Calculated properties

| compound | space group | case | functional | remark | result | measured |
|---|---|---|---|---|---|---|
| tetragonal Nb4O5 | P42/nmc | N atom occupying an O lattice site (N_O) (site 1 of 2), 1 out of 20 | GGA-PBEsol | - | substitution energy E_sub 2.60 eV | - |
| tetragonal AgTbTe2 | P-421m | (1 0 0) face, slab thickness = 13.9 Å | HSE | not the ground state | magnetization M 1.50 μB per atom | - |
| monoclinic CuSTeY | P21/c | (0 1 0) face, slab thickness = 3.7 Å | r2SCAN+SOC | doubtful: it includes the strain energy of another functional's geometry | surface energy σ 0.63 J/m2 | - |
| trigonal Cl3Cu3H6O6Y | P-3m1 | - | HSE | not the ground state; doubtful | theoretical max. energy gap near E_F 3.700 eV | - |
| B-vanadium pentoxide | - | Hf atom occupying a vanadium lattice site (Hf_V), doped with 25% hafnium | GW (G0W0 from r2SCAN) | doubtful | theoretical max. energy gap near E_F 1.591 eV | undoped V2O5 (Pmmn): band gap = 2.4 eV |
| orthorhombic AgF5Mg2 | Cmcm | Br atom occupying a F lattice site (Br_F) (site 3 of 3), 1 out of 30 | LDA | doubtful: it includes the strain energy of another functional's geometry | substitution energy E_sub 2.91 eV | - |
| orthorhombic Cu2Se3Si | Imm2 | neutral Se on the Cu site (Se_Cu), periodic cell with 30 atoms | GGA-PBEsol | - | density of states within about 0.4 eV of the Fermi energy 0.283 states/eV per atom | - |
| Mn2Ga2Se5 | P-3m1 | sheet, 1 layer | SevenNet-0 (machine-learned potential) | not the ground state; doubtful: it includes the strain energy of another functional's geometry | E_f -0.52 eV atom⁻¹ | - |